Calculated properties

* AlH3F(ads) on Ru(0001): rev-vdW-DF2 nearest surface Ru distance from adsorbate Al 2.53 angstrom, nearest surface Ru distance from adsorbate H 1.68 angstrom, internal Al-F bond length of the adsorbate 1.66 angstrom, internal Al-H bond length of the adsorbate 1.91 angstrom
* Al(CH3)3 on Al-terminated RuAl(100) with 22.3 Ru atoms per nm² preadsorbed, supercell area of 1.07 nm²: rev-vdW-DF2 (remark: the program warned about an electronic state; an adsorbed state may be short-lived; it may split as it lands; the layer is metastable) nearest surface Ru distance from adsorbate Al 2.48 angstrom, nearest surface Ru distance from adsorbate C 2.15 angstrom, maximum Al-C bond length within the adsorbate 2.43 angstrom